Simulation summary

crystal & space group & method & result \\
\hline
CeThIr2P2 & P-3m1 & DFT (r2SCAN) & modulus of the iridium nuclear quadrupole coupling e²Qq/h 851 MHz; highest zero-field quadrupole resonance frequency of the Ir nuclei 426 MHz; (Vxx − Vyy)/Vzz at the P site 0.05 \\
TaIrZn2 & Pmmn & DFT (r2SCAN) & modulus of the iridium nuclear quadrupole coupling e²Qq/h 412 MHz; highest zero-field quadrupole resonance frequency of the Ir nuclei 209 MHz \\